Calculated properties

compound  space group  system  method  nearest-neighbor Br–Zn distance (3 Zn atoms) [Å]  Br–Zn stretching force constant for the 3 nearest Zn neighbors [eV/Å²]  d(Br–Ga) to the closest Ga atom [Å]  k_stretch(Br–Ga) for the nearest Ga [eV/Å²]
ZnInGaO₄  R3m, rhombohedral  O-site Br (Br_O), ordered model, (1 Ga + 3 Zn)-coordinated O site, charge +1  r2SCAN meta-GGA  2.45  3.8  2.56  2.3